Simulation summary

monoclinic Yb4SiSe3 (space group P2/c)
functional: HSE06
calculated band gap Eg: 0.0 eV